Calculated properties

## aqueous cleavage of the Al-O bond of [AlF2(H2O)3-OH2]⁺ by water, 3 further explicit waters, in pure water, water exchange
LC-ωPBE-D3(BJ)/SMD//B3LYP-D4 results
remark: this method missed its lab check; ωB97M-V's barriers on metals are below measured ones
effective activation Gibbs energy at 25 °C (maximum rise above the lowest preceding minimum, reactants included): 37.7 kJ mol⁻¹
log₁₀(k_TST/s⁻¹) per bond (pure H₂O, 25 °C): 6.2

## aqueous Si-Si bond cleavage of SiH2-Si by HF plus H3O⁺, ten-atom silicon cage capped with H, edge site, as on the (100) face (cluster model), 3 further explicit waters, etchant at 1 mol/L, its parts already together, direct path with no adduct
LC-ωPBE-D3(BJ)/SMD//B3LYP-D4 results
remark: this method missed its lab check
effective activation Gibbs energy at 25 °C (maximum rise above the lowest preceding minimum, reactants included): 144.7 kJ mol⁻¹
log10 k (Eyring, per bond, k in s⁻¹, 25 °C, 1 M preassociated etchant): -12.6

## aqueous MoO2(OH)-OMoO2OH + Cl⁻ reaction (Mo–O cleavage, MoO3 cluster model), 3 further explicit waters, etchant at 1 mol/L, a path on which the metal first binds the new group
ωB97M-V/C-PCM//B3LYP-D4 results
remark: this method missed its lab check; the vibrations don't confirm a saddle; the metal has fewer neighbors than in many solids, so may react far more easily than its film; the metal may hold too few waters; ωB97M-V's barriers on metals are below measured ones; forms with a further bridge, which can be much lower, were left out
effective activation Gibbs energy at 25 °C (maximum rise above the lowest preceding minimum, reactants included): 55.3 kJ mol⁻¹
log10 of the per-bond transition state theory rate in s⁻¹ at 25 °C in 1 M etchant: 3.1

## H2C2O4-mediated scission of the Zr–O bond of the ZrO2 cluster model Zr(OH)3-OZr(OH)3 in water, 3 further explicit waters, etchant at 1 mol/L, a path on which the metal first binds the new group
LC-ωPBE-D3(BJ)/SMD//B3LYP-D4 results
remark: this method missed its lab check; the metal has fewer neighbors than in many solids, so may react far more easily than its film; the metal may hold too few waters; ωB97M-V's barriers on metals are below measured ones; forms with a further bridge, which can be much lower, were left out
Gibbs free energy barrier at 25 °C (largest rise from the reactants or any preceding minimum, including off-path minima): 50.3 kJ mol⁻¹
log10 of the per-bond transition state theory rate in s⁻¹ at 25 °C in 1 M etchant: 4.0

## aqueous oxidation of the Si-Si bond of SiF3-SiH2CH3 (a cluster model of carbon-doped silicon) by HO2⁻, 3 further explicit waters, etchant at 1 mol/L, multistep oxidation
LC-ωPBE-D3(BJ)/SMD//B3LYP-D4 results
remark: this method missed its lab check; another path, with a much lower barrier, may be taken instead
effective activation Gibbs energy at 25 °C (maximum rise above the lowest preceding minimum, reactants included): 51.3 kJ mol⁻¹
log10 of the per-bond transition state theory rate in s⁻¹ at 25 °C in 1 M etchant: 3.8

## Si-O bond rupture in Si(OH)3-OH induced by OH⁻ in aqueous solution, 2 further explicit waters, etchant at 1 mol/L, associative path
LC-ωPBE-D3(BJ)/SMD//B3LYP-D4 results
remark: this method missed its lab check
effective activation Gibbs energy at 25 °C (maximum rise above the lowest preceding minimum, reactants included): 46.8 kJ mol⁻¹
log10 of the per-bond transition state theory rate in s⁻¹ at 25 °C in 1 M etchant: 4.6

## Zr-N scission by OH⁻ at an oxidized Zr nitride surface (aqueous, cluster model Zr(OH)3-NHZr(OH)3), 3 further explicit waters, etchant at 1 mol/L, hydrolysis
ωB97M-V/C-PCM//B3LYP-D4 results
remark: this method missed its lab check; the metal has fewer neighbors than in many solids, so may react far more easily than its film; the metal may hold too few waters; ωB97M-V's barriers on metals are below measured ones; forms with a further bridge, which can be much lower, were left out
effective activation Gibbs energy at 25 °C (maximum rise above the lowest preceding minimum, reactants included): 66.2 kJ mol⁻¹
log10 of the per-bond transition state theory rate in s⁻¹ at 25 °C in 1 M etchant: 1.2

## HF2⁻ attack on cluster-modeled low-k organosilicate (Si(OH)3-CH3) in water with Si-C bond rupture, 6 further explicit waters, etchant at 1 mol/L, an alternative to the lowest path found, associative path
LC-ωPBE-D3(BJ)/SMD//B3LYP-D4 results
remark: this method missed its lab check
effective activation Gibbs energy at 25 °C (maximum rise above the lowest preceding minimum, reactants included): 161.7 kJ mol⁻¹

## aqueous HF-assisted H2O2 oxidation of the Si-H bond of SiH(GeH3)2-H, a cluster model for SiGe, 3 further explicit waters, etchant at 1 mol/L, its parts already together, an alternative to the lowest path found, one-step oxidation
LC-ωPBE-D3(BJ)/SMD//B3LYP-D4 results
remark: this method missed its lab check
effective activation Gibbs energy at 25 °C (maximum rise above the lowest preceding minimum, reactants included): 178.5 kJ mol⁻¹

## aqueous oxidation of the Si-Si bond of SiF3-SiH3 (a silicon cluster model) by H2O2 with F⁻, 3 further explicit waters, etchant at 1 mol/L, its parts already together, multistep oxidation
LC-ωPBE-D3(BJ)/SMD//B3LYP-D4 results
remark: this method missed its lab check
effective activation Gibbs energy at 25 °C (maximum rise above the lowest preceding minimum, reactants included): 80.2 kJ mol⁻¹
log10 k (Eyring, per bond, k in s⁻¹, 25 °C, 1 M preassociated etchant): -1.3

## Si–C bond-breaking reaction of SiF3-CH2CH2SiH3 (a cluster modeling SiC or SiCO) with F⁻ in water, 3 further explicit waters, etchant at 1 mol/L, an alternative to the lowest path found, associative path
PBE0-D3(BJ)/SMD//B3LYP-D4 results
remark: this method missed its lab check
effective activation Gibbs energy at 25 °C (maximum rise above the lowest preceding minimum, reactants included): 133.5 kJ mol⁻¹

## the aqueous oxidation of the Ge-Si bond of Ge(OH)F2-SiH3 (a cluster model of SiGe) by HO2⁻, 3 further explicit waters, etchant at 1 mol/L, multistep oxidation
r2SCAN-D4/SMD//B3LYP-D4 results
remark: this method missed its lab check; ωB97M-V's barriers for Ge and SiGe are far above those from measured etch rates
Gibbs free energy barrier at 25 °C (largest rise from the reactants or any preceding minimum, including off-path minima): 38.4 kJ mol⁻¹
log10 of the per-bond transition state theory rate in s⁻¹ at 25 °C in 1 M etchant: 6.1